GFN1-xTB (tight binding) gives ordered MoS1.5Se0.5 (Pmn21, No. 31) (remark: doubtful: it relaxed to a cell whose proportions differ from the given one's by over 8%) a total energy with respect to the Pmm2-ordered phase of -1.273 meV/atom.
DFT (PBE) predicts that Ba2ScTaO6 (P4/mmm, No. 123) (ordered P4/mmm structure with 67% unlike-atom pairs) (remark: doubtful: it includes the strain energy of another functional's geometry) has a total energy with respect to the Pmm2-ordered phase of -37.41 meV/atom.
rSCAN predicts that BaSrTi2O6 (P4/mmm, No. 123) (remark: doubtful: it includes the strain energy of another functional's geometry) has a total energy with respect to the Pmm2-ordered phase of 4.147 meV/atom.
PW91 gives Pb4SSe3 (Imma) (remark: doubtful: it includes the strain energy of another functional's geometry) a total energy with respect to the Pmm2-ordered phase of -0.697 meV/atom.
rSCAN predicts that ordered Ta0.5Nb0.5N (Fdd2, No. 43) (remark: doubtful: it includes the strain energy of another functional's geometry) has a total energy with respect to the Pmm2-ordered phase of 0.596 meV/atom.
PBE+D3(BJ) predicts that ordered WS1.5Se0.5 (P21/m, No. 11) has a total energy with respect to the Pmm2-ordered phase of -0.276 meV/atom.
PBE+U gives Sr2HfTiO6 (P4/mmm, No. 123) (remark: doubtful: it includes the strain energy of another functional's geometry) a total energy with respect to the Pmm2-ordered phase of -4.286 meV/atom.
PBE+D3(BJ) gives InGaAl2N4 (P1, No. 1) (remark: doubtful: it includes the strain energy of another functional's geometry) a total energy with respect to the Pmm2-ordered phase of 0.730 meV/atom.
DFT (PBE) gives Ga3AlP2As2 (I212121, No. 24) a total energy with respect to the Pmm2-ordered phase of 0.421 meV/atom.
HSE06 hybrid DFT gives InGaPSb (Pm) (remark: doubtful: it includes the strain energy of another functional's geometry) a total energy with respect to the Pmm2-ordered phase of 9.366 meV/atom.
MS2 predicts that GaAlPBi (Ima2, No. 46) (remark: doubtful: it includes the strain energy of another functional's geometry) has a total energy with respect to the Pmm2-ordered phase of 11.51 meV/atom.